{"compound": "diamond(111):H at full coverage (one H per topmost C atom)", "system": "ordered monolayer of the alkyne C12H5F17 (C-H* + R-C≡CH → C-CH=CHR*, R = 1H,1H,2H,2H-perfluorodecyl), 1-molecule cell, 3.04 molecules/nm²", "method": "rev-vdW-DF2", "no. of gauche bonds in tails [per cell]": 0, "mean number of surface anchoring bonds [per molecule]": 1, "bond length from the molecule's C to the surface's C [Å]": 1.53}
{"compound": "bare Ni(111) substrate", "system": "ordered monolayer of the carboxylic acid C13H23F3O2 (R-COOH → RCOO* + ½ H2, R = 12,12,12-trifluorododecyl), 1-molecule cell, 3.21 molecules/nm²", "method": "rev-vdW-DF2", "no. of gauche bonds in tails [per cell]": 0, "mean number of surface anchoring bonds [per molecule]": 2, "average distance from the adsorbate's O to the surface Ni atoms it is bonded to [Å]": 1.94}
{"compound": "bare Cu(110) substrate", "system": "ordered monolayer of the carboxylic acid C11H5F17O2 (R-COOH → RCOO* + ½ H2, R = 1H,1H,2H,2H-perfluorodecyl), 2-molecule cell, 3.19 molecules/nm²", "method": "rev-vdW-DF2", "no. of gauche bonds in tails [per cell]": 0, "mean number of surface anchoring bonds [per molecule]": 2.5, "average distance from the adsorbate's O to the surface Cu atoms it is bonded to [Å]": 2.01}
{"compound": "bare Rh(111)", "system": "ordered monolayer of the sulfonic acid C4H10O3S (R-SO3H → RSO3* + ½ H2, R = butyl), 3.22 molecules per nm², 1 per cell", "method": "rev-vdW-DF2", "no. of gauche bonds in tails [per cell]": 0, "mean number of surface anchoring bonds [per molecule]": 3, "average distance from the adsorbate's O to the surface Rh atoms it is bonded to [Å]": 2.21}
{"compound": "bare Nb(110) substrate", "system": "ordered monolayer of the phosphonic acid C18H39O3P (R-PO(OH)2 → RPO3H* + ½ H2, R = octadecyl), 2-molecule cell, 3.72 molecules/nm²", "method": "rev-vdW-DF2", "no. of gauche bonds in tails [per cell]": 0, "mean number of surface anchoring bonds [per molecule]": 3, "average distance from the adsorbate's O to the surface Nb atoms it is bonded to [Å]": 2.26}
{"compound": "clean RuAl(110)", "system": "ordered monolayer of the carboxylic acid C12H24O2 (R-COOH → RCOO* + ½ H2, R = undecyl), 1-molecule cell, 3.99 molecules/nm²", "method": "rev-vdW-DF2", "remark": "r2SCAN+rVV10's magnetism here may be an artefact", "no. of gauche bonds in tails [per cell]": 0, "mean number of surface anchoring bonds [per molecule]": 2, "average distance from the adsorbate's O to the surface Ru atoms it is bonded to [Å]": 2.12}
{"compound": "bare tetragonal SrTiO3(001), TiO2-ended", "system": "ordered monolayer of the alcohol C8H18O (R-OH → RO* + H*, R = octyl, H* on a surface anion), 3.3 molecules per nm², 1 per cell", "method": "rev-vdW-DF2", "no. of gauche bonds in tails [per cell]": 0, "mean number of surface anchoring bonds [per molecule]": 1, "molecule–substrate bond length d(O–Ti) [Å]": 1.82}
{"compound": "bare ZrN(100)", "system": "ordered monolayer of the thiol C12H26S (R-SH → RS* + ½ H2, R = dodecyl), 3.82 molecules per nm², 2 per cell", "method": "rev-vdW-DF2", "no. of gauche bonds in tails [per cell]": 0, "mean number of surface anchoring bonds [per molecule]": 2, "average distance from the adsorbate's S to the surface Zr atoms it is bonded to [Å]": 2.74}
{"compound": "bare Co(0001) substrate", "system": "ordered monolayer of the phosphonic acid C12H24F3O3P (R-PO(OH)2 → RPO3H* + ½ H2, R = 12,12,12-trifluorododecyl), 1-molecule cell, 3.81 molecules/nm²", "method": "rev-vdW-DF2", "no. of gauche bonds in tails [per cell]": 0, "mean number of surface anchoring bonds [per molecule]": 3, "average distance from the adsorbate's O to the surface Co atoms it is bonded to [Å]": 2.12}
{"compound": "bare hex-La2O3(0001)", "system": "ordered monolayer of the sulfonic acid C18H38O3S (R-SO3H → RSO3* + H*, R = octadecyl, H* on a surface anion), 2-molecule cell, 4.99 molecules/nm²", "method": "rev-vdW-DF2", "remark": "includes a rearrangement of the surface", "no. of gauche bonds in tails [per cell]": 0, "mean number of surface anchoring bonds [per molecule]": 4, "average distance from the adsorbate's O to the surface La atoms it is bonded to [Å]": 2.83}
{"compound": "uncoated rutile-phase SnO2(110)", "system": "ordered monolayer of the amine C18H39N (R-NH2 → RNH2*, R = octadecyl), 1-molecule cell, 2.33 molecules/nm²", "method": "rev-vdW-DF2", "remark": "sensitive to the slab's thickness", "no. of gauche bonds in tails [per cell]": 0, "mean number of surface anchoring bonds [per molecule]": 1, "molecule–substrate bond length d(N–Sn) [Å]": 2.26}